| Crystal | Symmetry | System | Functional | Remark | Result | measured |
|---|---|---|---|---|---|---|
| Fe5Pd | P-3m1 | - | DFT-PBEsol | not the ground state | density 8.777 g/cm³; mean distance to the nearest neighbour 2.561 Å; lattice constant a 2.561 Å; lattice constant c 25.69 Å; mean distance from the Fe site to its 12 nearest neighbours 2.568 Å | - |
| AgPt2BiO4 | I4/mmm | - | MACE-MPA-0 (machine-learned potential) | - | shear modulus (Hill average) 38.99 GPa; Young's modulus (Hill average) 107.9 GPa; elastic constant C11 170.0 GPa; elastic constant C12 140.6 GPa; elastic constant C13 102.5 GPa; elastic constant C33 411.6 GPa | - |
| Pb₆C₅ | C2/m | - | MS2 | - | density of states within about 0.4 eV of the Fermi level 0.409 states/eV per atom | - |
| InGa3O6 | R3 | +3% biaxial strain in the (0001) plane | GW (G0W0@PBE) | - | calculated band gap 3.37 eV | (In0.25Ga0.75)2O3 (alloy): band gap 4.55 eV (film) |
| In₂B₂P₃Sb | Amm2 | - | DFT-PBEsol | - | density of states within about 0.2 eV of the Fermi level 0.319 states/eV per atom | - |
| In₅PAs₃Sb | R3m | - | DFT-r2SCAN | - | calculated band gap 0.00 eV | - |
| Zn₅S₃Se₂ | R3m | P = 3 GPa | DFT-PBEsol | - | hole mass (harmonic mean over directions) 0.335 m_e | - |
| LiAsF6 | R-3 | on the lattice of LiPF6 | DFT-PBEsol | - | lowest optical phonon at the zone centre (negative if imaginary) 118.8 cm⁻¹; mean electronic relative permittivity 2.141; long-wavelength refractive index (mean over directions) 1.463; birefringence (extraordinary less ordinary index) 0.002 | - |
| Hg₄Te₃S | Cmmm | cell parameters taken from Pb₄Te₃S | DFT-PBE | - | density of states within about 0.4 eV of the Fermi level 0.889 states/eV per atom | - |
| Cd₂STe | Cm | (010) in-plane biaxial strain of +3% | Stillinger-Weber (force field) | - | volume 30.2 Å³ per atom | - |
| hexagonal iron selenide | - | (0001) in-plane biaxial strain of +1.5% | PET-OMat-S (machine-learned potential) | - | energy relative to the unstrained cell 3.862 meV/atom; mean in-plane stress, positive in tension 2.497 GPa | - |
| CoAg2Al5 | P-3m1 | - | MS2 | - | net magnetic moment 0.13 μB per atom | - |